First-principles data

## CaGeSn2O6 in P4/mmm, No. 123
PBE results
volume: 13.4 Å³/atom

## Ge2BiGaSe5 in P3m1, No. 156
revTPSS results
remark: doubtful: it includes the strain energy of another functional's geometry
energy of formation: -0.32 eV/atom